Simulation summary

We ran HSE06 on GaRh₇ [Fm-3m, cubic] (on the lattice of Co7Ga) (remark: without LO-TO splitting) and found that its highest zone-center phonon is 378 cm-1.
When CoLaPdTi₂ [I4mm, tetragonal] is calculated with MACE-MPA-0 (machine-learned potential) (remark: without LO-TO splitting), the highest zone-center phonon is 208 cm-1.
When Ge₃N₈SiZn₄ [P1, triclinic] is calculated with HSE12s (remark: doubtful: it includes the strain energy of another functional's geometry), the energy of mixing from ZnSiN2 and ZnGeN2 in the Pna21 structure is 3.716 meV/atom.
We ran r2SCAN+SOC on IrSc₂Ti₃ [R-3m, rhombohedral] and found that its magnetic moment is 0.68 μB/atom.
We ran r2SCAN on Ni₂Ti [Cmcm, orthorhombic] (+2% uniaxial strain along [010]) (remark: doubtful: the average over energy may be far from the value at the Fermi level itself, and can even change the other way) and found that its density of states within about 0.2 eV of the Fermi level is 0.853 states/eV per atom.
We ran r2SCAN on CdSeTeZn [I2₁2₁2₁, orthorhombic] (at 8 GPa) and found that its volume is 25.3 Å³/atom.
We ran LDA on YAgSe2 [P-3m1] and found that its elastic Debye temperature is 242.5 K.
When AgCuGeHgSe₄ [I-4, tetragonal] (+1% biaxial strain in the (100) plane) is calculated with HSE06, the calculated smallest direct gap is 0.385 eV.